Computed values

N_O-H complex near the a-SiO2/a-InGaZnO4 interface, 1.1 Å into the amorphous InGaZnO4 from interface 2
functional: HISS
remark: one site in one model; shallow levels aren't counted; the passivant doesn't stay bonded at the defect; includes a wider rearrangement of the stack; a more oxidized form may be more stable; a charge that is stable in HSE06 wasn't tried in r2SCAN; its depth differs with its charge
most stable defect charge state with the Fermi energy at the amorphous InGaZnO4 valence-band edge: 6 e
thermodynamically stable charge state for EF at the a-InGaZnO4 CBM: 0.00 e

nitrogen substituting for oxygen near the interface of amorphous Al2O3 on amorphous InGaZnO4, 2.5 Å into the amorphous InGaZnO4 from interface 1
functional: r²SCAN
remark: one site in one model; shallow levels aren't counted; includes a wider rearrangement of the stack; a more oxidized form may be more stable
most stable defect charge state with the Fermi energy at the amorphous InGaZnO4 valence-band edge: 5 e